Simulation summary

According to WC, a neutral Al-on-Pt antisite in RhPtAl2 (Cmmm) (32-atom cell, from the pure elements) (remark: doubtful: it includes the strain energy of another functional's geometry) has an E_f of 2.13 eV.
At the DFT (r2SCAN) level, a neutral indium vacancy defect (site 3 of 5) in ordered InP₀.₂As₀.₂Sb₀.₆ (Imm2, No. 44) (30-atom cell, μi = μi(pure element)) shows an E_f of 2.75 eV.
At the HSE06+D3(BJ) level, neutral nitrogen in an interstitial position in 1T-PtSe₂ (27-atom cell, Se-rich growth conditions) (remark: doubtful: it includes the strain energy of another functional's geometry) shows an E_f of 3.35 eV.
According to DFT (r2SCAN), a neutral germanium-on-phosphorus antisite defect in BeGePAs (I2₁2₁2₁, No. 24) (64-atom cell, μi = μi(pure element)) (remark: doubtful) has an E_f of 1.59 eV.
According to r2SCAN+rVV10, a neutral Sc-on-La antisite in LaScNi4 (F-43m) (24-atom cell, from the pure elements) has an E_f of -0.94 eV.
At the PET-MAD-S 1.6 (machine-learned potential) level, a neutral titanium-on-platinum antisite defect in Ti₂PtSi₂ (P4/mbm, No. 127) (30-atom cell, μi = μi(pure element)) shows an E_f of 1.36 eV.
According to PET-OMat-S (machine-learned potential), a neutral Fe-on-Ge antisite (site 2 of 3) in Fe11Ge5 (Pm-3m) (32-atom cell, Ge-rich) has an E_f of 0.67 eV.
According to MACE-MPA-0 (machine-learned potential), neutral nitrogen in an interstitial position in Sr₃GaO (Pm3̄m, No. 221) (40-atom cell, μi = μi(pure element)) (remark: doubtful: the cells may differ in a second way, such as a distortion that only some of them made, so their differences needn't come from the stated change) has an E_f of -1.06 eV.
At the r2SCAN+rVV10 level, a neutral cobalt vacancy defect (site 3 of 3) in Co₃NiGe₈ (C2, No. 5) (36-atom cell, μi = μi(pure element)) shows an E_f of 1.20 eV.
At the DFT (PBEsol) level, a neutral O vacancy (site 3 of 3) in MgY2ZrO6 (P21/c) (40-atom cell, from the pure elements) shows an E_f of 6.73 eV.
At the PET-OMat-S (machine-learned potential) level, a neutral sulfur vacancy defect in ordered In₀.₇₅Ga₀.₂₅Te₀.₇₅S₀.₂₅ (Cm, No. 8) (32-atom cell, μi = μi(pure element)) shows an E_f of 1.70 eV.
According to TM, a neutral silver vacancy defect (site 1 of 3) in Pt₃Ag₅ (P4/mmm, No. 123) (32-atom cell, Pt-rich growth conditions) (remark: doubtful: it includes the strain energy of another functional's geometry) has an E_f of 1.23 eV.